DFT results

1. gas-phase protolysis Cu(iPr-amd) + (CH3)3CNH2 → Cu((CH3)3CNH) + HiPr-amd, HiPr-amd: N,N'-diisopropylacetamidine, iPr-amd: N,N'-diisopropylacetamidinate: ωB97X-D3(BJ) d(Cu–N) of the new bond in the first product 1.83 Å, Cu–N Mayer bond order in the first product (new bond) 0.96, Hirshfeld stockholder charge on the first product's copper atom 0.35 e, H–N internuclear separation for the new bond in the second-listed product 1.01 Å, H-N Mayer BO (bond formed, product 2) 0.98